At the r²SCAN level, cleavage through a sheet of Si on Al sites in the (01-12) plane of Al2O3 (space group R-3c) (corundum-type structure, 2.05 Si per nm² or 1 per 2 primitive cells of the plane, neutral cell, cut between atomic planes 1.35 Å apart, with O outermost on both sides) shows a maximum local magnetic moment at a rigid opening of 2.2 Å of 0.30 μB and a largest local moment μ_max in the unrelaxed, widely separated halves of 0.29 μB.